Simulation summary

Compound, Symmetry, Case, Theory, Result
1T-zirconium ditelluride, P-3m1, -2% uniaxial strain parallel to [11-20], r²SCAN+D3(BJ), volume 30 Å³ per atom
Y5Zn3, P63/mcm, -, r2SCAN meta-GGA, density of states within about 0.4 eV of the Fermi level 1.291 states/eV per atom
chromium copper zinc nitride CrCu2ZnN, P4/mmm, (001) in-plane biaxial strain of -1.5%, HSE06 hybrid DFT, density of states within about 0.2 eV of the Fermi level 0.176 states/eV per atom; spin polarisation near the Fermi level -20.06 %; largest spin moment on one atom 2.761 μB
CoNiCu3Al5 intermetallic, P4mm, -, MACE-MPA-0 (machine-learned potential), lowest optical phonon at the zone centre (negative if imaginary) 77.16 cm⁻¹